Calculations on a neutral Cl monovacancy (site 3 of 3) in potassium manganese chloride KMnCl3 [P-1] (30-site supercell, all Δμ = 0 relative to the elemental phases) with PBEsol yield a defect formation energy of 3.68 eV.

With r²SCAN, we obtain for the La-Ga-Al compound La4Ga2Al [R-3m] a mean atomic volume of 29.6 Å³ per atom.

With PBEsol, we obtain for a substitutional Fe impurity at the Co site in Co-Ni compound CoNi2 [I4/mmm] (1 out of 9) a lattice parameter a of 2.442 Å, a lattice constant c of 10.46 Å, a mean dopant-site bond length (CN = 12) of 2.446 Å and a change in average atomic volume of 0.278 %.

With r²SCAN+rVV10, we obtain for the (110) surface of Zr5RuCo4 [P4/mmm] (9.0 Å film) (remark: doubtful: it includes the strain energy of another functional's geometry) a surface energy γ of 2.27 J/m2.

Calculations on the tantalum gallium nitride Ta10Ga6N [P-31m] with TM (remark: doubtful: the average over energy may be far from the value at the Fermi level itself, and can even change the other way) yield a density of states N(E) averaged over approximately EF ± 0.4 eV of 0.399 states/eV per atom.

With PBEsol+DMFT, we obtain for a substitutional Mo impurity at the Co site in cobalt aluminum silicide Co2AlSi2 [P-3m1] (doped with 16.7% molybdenum) a largest long-lived d-shell local moment in the paramagnetic state of 0.155 Bohr magnetons and a max. d-shell μ_inst of 1.691 Bohr magnetons.

With SevenNet-l3i5 (machine-learned potential), we obtain for a substitutional Hg impurity at the Na site in sodium silver fluoride NaAgF2 [R-3m] (1 out of 7) an energy of substitution of 3.89 eV.

With PBEsol, we obtain for a (10-10)-oriented film of magnesium scandium tin oxide MgSc2SnO6 (thickness: approx. 9 Å, indexing: ordered cell, substitution: In for outermost Sc) an average nearest-neighbour interatomic distance of 2.030 Å, a thickness between the outermost atoms of 7.648 Å and a dNN between a substituted site and the rest of the film of 1.984 Å.

Calculations on a substitutional As impurity at the Ti site in geikielite (MgTiO3) (1 out of 8) with HSE06 yield a calculated largest gap near EF of 3.036 eV, a calculated HOMO-LUMO gap of 1.282 eV, a net spin magnetic moment per cell of 1 Bohr magnetons and a maximum local spin moment of 0.273 Bohr magnetons. In experiments on undoped MgTiO3 (R-3), the band gap is 3.7 eV (298 K).

With r²SCAN, we obtain for the Tb-Ga compound TbGa2 [P6/mmm] a net magnetization of 2.03 μB/atom.

Calculations on the tantalum vanadium carbide Ta5V2C7 [R-3m] with BEEF-vdW yield a density of states N(E) averaged over approximately EF ± 0.4 eV of 0.392 states/eV per atom.

With PBEsol, we obtain for the (100) surface of barium copper bismuth arsenide BaCuBiAs [P4/nmm] (thickness t = 4.4 Å) a surface energy γ of 0.56 J/m2.

Calculations on Ta2Ru3Al [P4/mmm] with MACE-MPA-0 (machine-learned potential) yield an E_f of -0.57 eV atom⁻¹.

Calculations on a substitutional Pb impurity at the Ge site (site 2 of 13) in Ge13SiC2 [P1] (1 out of 26) with r²SCAN yield an energy of substitution of 0.28 eV.

With PET-MAD-S 1.6 (machine-learned potential), we obtain for Ca2Au2MgZn3Ga2 [C2] a Voigt–Reuss–Hill shear modulus of 17.88 GPa, a Hill Young's modulus EH of 49.29 GPa, a highest Γ-point phonon frequency of the simulation cell of 267.6 1/cm, a ν (Hill average) of 0.378, a polycrystalline longitudinal sound velocity of 3.640 km s⁻¹ and a transverse sound velocity vt of the polycrystalline aggregate of 1.611 km s⁻¹.

Calculations on a substitutional Ti impurity at the La site (8-fold site) in X1-La2SiO5 (1 out of 8) with PBEsol yield a net spin magnetic moment per cell of 1 Bohr magnetons.

With r²SCAN, we obtain for the (100) surface of MgAgCu2 [I-4m2] (5.8 Å film) an average nearest-neighbour interatomic distance of 2.646 Å, a slab thickness between the outermost nuclei of 4.146 Å and a closest atom–atom distance of 2.594 Å.

With PBEsol, we obtain for a SrPO3F(001) slab [P21/c] (thickness t = 3.4 Å) a calculated VBM–CBM gap of 4.84 eV.

With r²SCAN+SOC, we obtain for the (100) surface of Au-Cu-In compound AuCu2In4 [C2/m] (thickness t = 10.7 Å) a surface energy γ of 0.96 J/m2.

Calculations on a neutral Ca monovacancy in calcium zinc silicide CaZnSi [P63/mmc] (54-atom simulation cell) with PBEsol (remark: doubtful) yield a density of states N(E) averaged over approximately EF ± 0.4 eV of 0.233 states/eV per atom.

Calculations on Ti substituting for Nb (next to 3 C and 3 N) in Zr3Nb2CN4 [Cm] (1 in 6) with LDA yield a density of states N(E) averaged over approximately EF ± 0.4 eV of 0.349 states/eV per atom.

With BEEF-vdW, we obtain for W2S3Se [P2/m] an E_f of -0.75 eV atom⁻¹.

Calculations on the Nb-Pd-In-Ga compound Nb2Pd4InGa [Pmmm] with AM05 yield a calculated VBM–CBM gap of 0.00 eV.

Calculations on a neutral Be-on-Mo antisite defect in Be-Mo compound Be12Mo [I4/mmm] (52-atom simulation cell) with HSE06 yield a density of states N(E) averaged over approximately EF ± 0.4 eV of 0.119 states/eV per atom.